DFT results

amorphous oxide of In and Zn in the atomic ratio 5:1, O atom (neighbours In at 2.09 Å (which has 5 O), In at 2.11 Å (5 O), In at 2.35 Å (6 O), In at 2.39 Å (6 O)), pristine, quenched model 2, 1 eV broadening, energies calibrated against the measured ZnO peak; r2SCAN with a full core hole (remark: not checked against measurements; a learned potential made the glass); O K-edge absorption intensity at the top of peak 1 of 2 (as a cross section): 1.25 Mb; cross section at the 2nd of 2 maxima in the O K-edge NEXAFS: 0.93 Mb
InGaZnO4 quenched into the amorphous state at 270 K ps⁻¹, O atom (neighbours Zn at 1.86 Å (which has 3 O), Ga at 1.92 Å (4 O), Zn at 2.14 Å (5 O), In at 2.27 Å (5 O); 3.47 Å from the defect) at an O vacancy (charge +2; the missing O was bonded to 1 In and 2 Zn; nearest metals Zn at 2.6 Å, Zn at 2.7 Å, In at 3.1 Å, Zn at 3.5 Å and Ga at 3.6 Å), 1 eV broadening, energies calibrated against the measured ZnO peak; LAK with a full core hole on r2SCAN geometries (remark: not checked against measurements; a learned potential made the glass; includes a lasting rearrangement of the glass); O K-edge absorption intensity at the top of peak 1 of 3 (as a cross section): 0.91 Mb; cross section at the 2nd of 3 maxima in the O K-edge NEXAFS: 0.84 Mb; maximum cross-section of the 3rd of 3 peaks in the O K-edge absorption spectrum: 0.38 Mb